Computed values

crystal & case & functional & remark & change in adsorption energy from the clean surface (positive if weaker) [eV] \\
\hline
AlH(CH3) on Al/Sc-terminated Al3Sc(111) with 8.6 preadsorbed Cl atoms/nm² & surface cell area 1.16 nm² & rev-vdW-DF2 & this method missed its lab check on clean surfaces; an adsorbed state may be short-lived; it binds differently on the clean surface & 0.29 \\